Sr2ScNbO6 (Amm2), -1.5% biaxial strain in the (010) plane / HSEsol (remark: doubtful: the step to a band edge, which was taken from another method's bands, may not hold here) / computed band gap 2.61 eV